Simulation summary

Au on the Al site in α-Al₂O₃ (charge 0, spin 1, about C3 symmetry, nucleus: Al with 6 O at 1.82 to 1.99 Å, 3.25 Å from the atom with the most spin, mean of 3 alike) was studied in r2SCAN on HSE06 geometries (remark: the isotropic part lacks core polarization), where its ²⁷Al isotropic hyperfine coupling constant equals -2.45 MHz and its ²⁷Al dipolar hyperfine coupling b (A_∥ = a_iso + 2b) equals 0.36 MHz.
Within r2SCAN+rVV10, a shorted capacitor of wurtzite Al0.67Sc0.33N (0001) on Pt(111) and under Nb-ended NbN(111) (8 cation planes thick, ordered alloy with zigzag chains of the rarer cation, fcc Pt and rock-salt NbN strained to fit the film, abrupt single-domain model, polarized away from the top interface, planes counted from the interface that the polarization points away from) (remark: not checked against measurements; the top electrode is strained by up to 5.0%) is found to have a local density of states at the Fermi energy in cation plane 7 of 0.0091 per eV per cation and a local density of states at the Fermi energy in cation plane 8 of 0.018 per eV per cation.
Within r2SCAN+rVV10, Si(100)-(2×1), with one Br on each dimer atom, after replacing 1.7 Br per nm² by F (1.18 nm² cell) is found to have a ⟨q_Bader⟩ before modification, surface Si sites taking up 1 added F of 0.64 e, a mean atoms-in-molecules (AIM) Bader charge after the modification for surface Si having 1 added F in its coordination shell of 0.91 e, a mean Si–Si back-bond length before modification, for back bonds that stay intact, surface Si bonded to 1 of the added F of 2.375 Å and a final mean length of surviving Si–Si back bonds at surface Si coordinated by 1 added F of 2.373 Å.
F_N in a stack of (010)-oriented m-HfO₂ between (001)-oriented TiN electrodes with an O excess of 7.5 nm⁻² (in the electrode's outer plane at interface 1, at a site bonded to 5 Ti, 9.4×10¹³ per cm²) was studied in GGA-PBEsol (remark: one site in one model; includes a wider rearrangement of the stack; not checked against measurements), where its formation energy at the Fermi energy of the electrode, using F₂ and N₂ molecules as chemical potential references equals -3.72 eV.
Within a mean-field microkinetic model on rev-vdW-DF2 (worse than guessing on published processes), thermal ALD of Mo on Mo(111) from MoCl4, then B2H6 (doses: 10 Pa for 2 s then 100 Pa for 10 s, with 5 s purges) (remark: this model missed its lab check; saturation is unsure, as dense layers rebuild the surface; self-limited growth, with solid MoB favoured) is found to have a net Mo gain per ALD cycle at a substrate temperature of 300 °C of 8.2 atoms/nm².
The reaction Si-O + HCl → Si-Cl + H-O of one molecule with one Si-O bond in amorphous SiO2 of ordinary density, built by bond switching (at one 1.64 Å bond picked for a low transition state, with the attacked Si bonded to 4 O, and the leaving O to 2 Si at an angle of 113° to the bond) was studied in r2SCAN+rVV10 (remark: this method missed its lab check on reaction energies; the glass is a bond-switching model), where its reaction energy relative to the gas-phase molecule and the pristine glass (negative = exothermic) equals 0.35 eV.
Within r2SCAN on HSE06 geometries, F on the O site neighboring N on the O site in monoclinic ZrO₂ (charge -1, spin 1/2, on the O site with 4 Zr at a mean 2.21 Å and the O site with 3 Zr at a mean 2.09 Å, about C1 symmetry, nucleus: Zr with 6 O at 2.10 to 2.30 Å and 1 F at 2.18 Å, with the most spin) (remark: hardly checked against measurements for such a metal; much of the isotropic part may be the PAW potential's error; the isotropic part is numerically unsure by about 3 MHz; the orbital term is left out, and may be large; the isotropic part lacks core polarization; in a test radical the isotropic part was over 25% off the all-electron value) is found to have an isotropic hyperfine parameter a for zirconium-91 of 43.1 MHz.
Within rev-vdW-DF2, N(ads) on bare Ni(100), atomic adsorption (coverage 1.04 per nm²) (remark: the same calculation in r2SCAN+rVV10 missed its lab check) is found to have a binding energy to the surface (negative if bound) of -6.32 eV and an E_ad referenced to 0.5 N₂ of -1.16 eV.
C₂H₅(ads) → CH₃CH(ads) + H(ads) on Al-terminated NiAl(100) was studied in r2SCAN+rVV10//rev-vdW-DF2 (remark: the same calculation in rev-vdW-DF2 missed its lab check), where its activation energy from the adsorbed reactant equals 1.34 eV.
Within rev-vdW-DF2, the dissociation of adsorbed CH₃CH₂OH into CH₃CHOH* and H* on Ru(0001) carrying 0.6 p-cymene per nm² (1.59 nm² cell, cymene: p-cymene) (remark: this method missed its lab check on clean surfaces' barriers; the clean surface's cell may differ in width) is found to have a transition-state destabilization relative to the clean surface, both energies referenced to the gas (positive = less stable) of 0.10 eV.
Within HSE, La on the Hf site neighboring Ta on the Hf site in o-HfO₂ in Pca2₁, orthorhombic (charge +1, spin 1/2, about C1 symmetry, nucleus: Hf with 7 O at 2.00 to 2.32 Å, 2.08 Å from the atom with the most spin) (remark: a lower, rearranged state exists; the electron may be partly the host's own; the isotropic part lacks core polarization) is found to have an isotropic hyperfine coupling constant of ¹⁷⁷Hf of -24.5 MHz and a ¹⁷⁷Hf anisotropic hyperfine parameter b (A∥ = a + 2b) of -1.05 MHz.
Within rev-vdW-DF2, Ta(CH₃)(NH)Cl on N-terminated ε-TaN(101̄1) (remark: this method missed its lab check; some starts fell apart, so it may be short-lived) is found to have a reaction energy of formation from solid tantalum and the gases CH₄, HCl, NH₃ and H₂ of -3.85 eV.
Within r2SCAN on HSE06 geometries, Ta on the Hf site neighboring an O vacancy in ordered Hf₀.₅Zr₀.₅O₂ in Pc, monoclinic (polar orthorhombic phase, Hf and Zr in alternate (001) planes, charge -2, spin 1/2, on the O site with 1 Hf and 2 Zr at a mean 2.11 Å, about C1 symmetry, nucleus: Zr with 6 O at 2.16 to 2.46 Å and 1 Ta at 2.83 Å, 2.83 Å from the atom with the most spin) (remark: not checked against measurements) is found to have an e²qQ/h (⁹¹Zr) of -47.3 MHz.
The reaction Ge-Se + H2S → Ge-SH + H-Se of one molecule with one Ge-Se bond in GeSe₂ glass (mean over 3 typical bonds) was studied in r2SCAN on r2SCAN+rVV10 geometries (remark: the same calculation in r2SCAN+rVV10 missed its lab check on reaction energies; a learned potential made the glass; at some sites it includes a lasting rearrangement of the glass), where its reaction energy relative to the gas-phase molecule and the pristine glass (negative = exothermic) equals 0.82 eV.
A Zn atom (bonded to 4 O; 3.30 Å from the defect) (the lower in coupling of 2 such) at an O vacancy holding one H (charge -1; as H on metal; the missing O was bonded to 1 Ga and 3 Zn; nearest metals Ga at 1.6 Å, Zn at 1.7 Å, Zn at 2.1 Å, Zn at 2.2 Å and Zn at 3.0 Å) in amorphous Ga-Zn mixed oxide with a molar Ga-to-Zn ratio of 1:5 was studied in LAK on r2SCAN geometries (remark: such values missed their lab check; a learned potential made the glass; it may ionize in a larger cell; metals trap two of the electrons, and in HSE06 such forms are almost never as stable as charge +1), where its ⁶⁷Zn C_Q equals -18.6 MHz.
near-surface diffusion of atomic Si into the Cu(100) slab (1.7 Si atoms/nm², from its most stable site on the surface to that 2.15 to 4.3 Å deep) was studied in BEEF-vdW + harmonic transition-state theory on rescaled rev-vdW-DF2 geometries and vibrations (remark: not checked against measurements; a whole plane shifted sideways, so it may depend on the slab's size; the saddle leads to a state with a displaced host atom), where its log₁₀(k/s⁻¹) at 200 °C equals -9.7, its log₁₀(k/s⁻¹) at 300 °C equals -5.8 and its log₁₀(k/s⁻¹) at 400 °C equals -3.1.